[r2SCAN] MnCu₂Sb (R3̄m, No. 166): r.m.s. velocity on the Fermi surface = 6.47 10⁵ m/s
[r2SCAN] Lu3IrSiTe2 (R3m): r.m.s. velocity on the Fermi surface = 4.39 10⁵ m/s, middle plasma frequency divided by the lowest = 2.9
[r2SCAN] D022 Al₃Ti: r.m.s. velocity on the Fermi surface = 5.45 10⁵ m/s, middle plasma frequency divided by the lowest = 1.1
[r2SCAN] Pb₂Ag₅O₆ (P3̄1m, No. 162): r.m.s. velocity on the Fermi surface = 6.02 10⁵ m/s
[r2SCAN] Th2Al2C3 (C2/m): r.m.s. velocity on the Fermi surface = 3.01 10⁵ m/s
[r2SCAN] Cu₂CaNaO₄ (Amm2, No. 38): r.m.s. velocity on the Fermi surface = 4.49 10⁵ m/s, difference between the maximum and minimum plasma frequencies (r2SCAN) = 4.61 eV
[r2SCAN] rock-salt LaO: r.m.s. velocity on the Fermi surface = 7.60 10⁵ m/s
[r2SCAN] Ni₂₀Mg₃P₆ (Fm3̄m, No. 225): r.m.s. velocity on the Fermi surface = 2.05 10⁵ m/s